{"compound": "Mn3Ni24Si5", "space_group": "Pm-3m", "system": "(100) surface", "method": "DFT-r2SCAN", "surface energy γ [J/m2]": 2.37}
{"compound": "HfSnMoTe6", "space_group": "P1", "method": "r2SCAN+rVV10", "density ρ [g/cm3]": 7.10, "formation energy ΔEcp relative to the most competing phases [meV per atom]": 34, "DOS at the Fermi level [per eV per atom]": 0.17}
{"compound": "tetragonal La4NiTi2N7", "space_group": "I4mm", "method": "DFT-r2SCAN", "remark": "the magnetic order is undecided", "highest magnetic moment on any atom [Bohr magnetons]": 0.69, "spontaneous magnetization [T]": 0.00}
{"compound": "monoclinic BiAlO3", "space_group": "Cm", "system": "wavelength: 532", "method": "HSE06 with independent particles, at 532 nm", "real part of the refractive index at 532 nm from HSE06 bands (provided the direct gap exceeds the photon energy)": 2.29, "HSE06 birefringence at 532 nm (if below the direct band gap)": 0.186}
{"compound": "hexagonal CrSi2(0001) slab", "system": "spin polarisation off", "method": "DFT-r2SCAN", "WF [eV]": 4.17, "experiment": "CrSi2 (P6222): work function = 3.9 eV (approximate mid-value of reported values)"}
{"compound": "monoclinic Be3Sb2P4", "space_group": "P21/m", "method": "r2SCAN+rVV10", "density ρ [g/cm3]": 3.81, "formation energy ΔEcp relative to the most competing phases [meV per atom]": 61, "cohesive energy of the solid [eV/atom]": 3.72}
{"compound": "orthorhombic V2NiCuSi2(0 1 1) slab", "space_group": "Pmn21", "method": "DFT-r2SCAN", "surface energy γ [J/m2]": 2.44}
{"compound": "KSnSb", "space_group": "P63mc", "method": "DFT-r2SCAN", "enthalpy of formation [eV/atom]": -0.44}
{"compound": "tetragonal Ru2OsO6", "space_group": "P42/mnm", "system": "double counting: following, bands: pbesol, kelvin: 600", "method": "PBEsol+DMFT at 600 K", "DMFT magnetic-ion character of the band-edge states (lesser of the two edge values, 0 if there is no gap or a broad band defines it) [%]": 0.00}
{"compound": "monoclinic ScW2N5", "space_group": "C2/c", "method": "DFT-r2SCAN", "volume per atom [A^3/atom]": 11.9}
{"compound": "trigonal Mg5P2Te2", "space_group": "P-3m1", "method": "r2SCAN+rVV10", "density ρ [g/cm3]": 3.64, "formation energy ΔEcp relative to the most competing phases [meV per atom]": 27, "cohesive energy of the solid [eV/atom]": 3.23}
{"compound": "orthorhombic Sr3Au2O4", "space_group": "Pmmn", "method": "DFT-r2SCAN", "volume per atom [A^3/atom]": 18.0}